Simulation summary

Calculations on a neutral Ge vacancy (site 4 of 4) in Sn3Ge4Si5 in P1 (24-atom cell, from the pure elements) with r2SCAN yield a defect formation enthalpy ΔHf of 1.83 eV.
With PBEsol, we obtain for the (100) surface of AgCd2AlS4 in I-42m (8.6 Å film) a specific surface energy of 0.68 J m-2.
With r2SCAN, we obtain for the (11-20) surface of SrNiCuSi in P-6m2 (8.1 Å film) a specific surface energy of 1.20 J m-2.
With PBEsol, we obtain for Ca2CuFeO3Se (100) in P4/nmm, tetragonal (film thickness 9.5 Å) a specific surface energy of 0.78 J m-2.